Calculated properties

substitutional nitrogen (N_O) near the interface in an amorphous HfO$_{2}$-on-In$_{3}$GaZn$_{2}$O$_{8}$ stack, both layers amorphous, interface 1, depth 6.4 Å into a-In$_{3}$GaZn$_{2}$O$_{8}$, CN(Ga) = 1, CN(In) = 2, CN(Zn) = 1
functional: TASK
remark: one site in one model; the glass itself may hold the carrier; includes a wider rearrangement of the stack; the same calculation in HSE06 missed its lab check
trap energy E$_{T}$ − E$_{V}$ for the +2/-1 transition, with respect to the a-In$_{3}$GaZn$_{2}$O$_{8}$ valence band: 0.76 eV